Calculated properties

SrYZn<sub>2</sub> (space group No. 123) was studied in r2SCAN, where its hyperbolic bandwidth equals 0.00 eV and its avg. Im ε<sub>inter</sub> for λ from 800 to 2500 nm equals 27.